Simulation summary

r²SCAN run on rhombohedral RbHoO2 (No. 166), 300 K finished: median mean free path of heat carriers = 20 nm, v_median of heat-carrying phonons = 2.4 km/s, median τ of heat-carrying phonons = 9.0 ps
r²SCAN run on monoclinic LiLa(CO3)2 (No. 15), 300 K finished: median mean free path of heat carriers = 19 nm, v_median of heat-carrying phonons = 2.9 km/s, median τ of heat-carrying phonons = 5.4 ps
r²SCAN run on monoclinic La2N2S (No. 15), 300 K finished: median mean free path of heat carriers = 30 nm, v_median of heat-carrying phonons = 2.7 km/s, median τ of heat-carrying phonons = 10 ps
r²SCAN run on huntite-type TbAl3(BO3)4, 600 K finished: median mean free path of heat carriers = 8.3 nm, v_median of heat-carrying phonons = 3.2 km/s, median τ of heat-carrying phonons = 2.3 ps
r²SCAN+U run on orthorhombic Y5Mo2O12 (No. 31), 300 K finished: median mean free path of heat carriers = 58 nm, v_median of heat-carrying phonons = 3.5 km/s, median τ of heat-carrying phonons = 14 ps
r²SCAN run on monoclinic IrSiS (No. 14), 600 K finished: median mean free path of heat carriers = 91 nm, v_median of heat-carrying phonons = 3.0 km/s, median τ of heat-carrying phonons = 28 ps
r²SCAN run on InGeF7 (P21), at 300 K finished: median mean free path of heat carriers = 8.1 nm, v_median of heat-carrying phonons = 2.6 km/s, median τ of heat-carrying phonons = 2.9 ps
r²SCAN+U run on triclinic Cs3MnO3 (No. 2), 300 K finished: median mean free path of heat carriers = 5.5 nm, v_median of heat-carrying phonons = 1.5 km/s, median τ of heat-carrying phonons = 4.0 ps
r²SCAN run on monoclinic RuAsTe (No. 14), 300 K finished: median mean free path of heat carriers = 83 nm, v_median of heat-carrying phonons = 2.8 km/s, median τ of heat-carrying phonons = 29 ps
r²SCAN run on tetragonal KNaLaTaO5 (No. 129), 300 K finished: median mean free path of heat carriers = 25 nm, v_median of heat-carrying phonons = 2.3 km/s, median τ of heat-carrying phonons = 9.3 ps
r²SCAN+U run on orthorhombic MgVO3 (No. 63), 600 K finished: median mean free path of heat carriers = 20 nm, v_median of heat-carrying phonons = 3.8 km/s, median τ of heat-carrying phonons = 4.9 ps
r²SCAN run on rhombohedral Sr2Hf7O16 (No. 148), 600 K finished: median mean free path of heat carriers = 19 nm, v_median of heat-carrying phonons = 3.1 km/s, median τ of heat-carrying phonons = 5.7 ps
r²SCAN run on ZnMnS2 (P3m1), at 300 K finished: median mean free path of heat carriers = 190 nm, v_median of heat-carrying phonons = 2.4 km/s, median τ of heat-carrying phonons = 85 ps
r²SCAN+U run on tetragonal MnFeSbO6 (No. 102), 600 K finished: median mean free path of heat carriers = 34 nm, v_median of heat-carrying phonons = 4.1 km/s, median τ of heat-carrying phonons = 7.2 ps
r²SCAN run on Mg3N2 (P63/mmc), at 300 K finished: median mean free path of heat carriers = 19 nm, v_median of heat-carrying phonons = 5.0 km/s, median τ of heat-carrying phonons = 3.0 ps
r²SCAN+rVV10 run on YPS4 (P-1), at 300 K finished: median mean free path of heat carriers = 30 nm, v_median of heat-carrying phonons = 2.1 km/s, median τ of heat-carrying phonons = 13 ps